First-principles data

[r2SCAN+rVV10] antiparallel bilayer of PtSe2 with its upper layer shifted 5/12 of the cell's long diagonal from AbC CbA stacking, sites lettered from the bottom, anions in capitals, AbC AcB is at 1/3 (remark: not checked against measurements): energy relative to AbC AcB stacking = 14.57 meV per unit cell, interlayer spacing between the facing atomic planes = 3.062 Å, electrostatic potential step (vacuum above minus below) = 51.2 mV
[optB86b-vdW] antiparallel ZrSe₂ homobilayer with the stacking sequence AbC CbA, biaxial strain ε = +4%, site order: bottom to top, uppercase = anion (remark: not checked against measurements; sensitive to the choice of valence shells): energy relative to AbC AcB stacking = 71.04 meV per unit cell, interlayer spacing between the facing atomic planes = 3.596 Å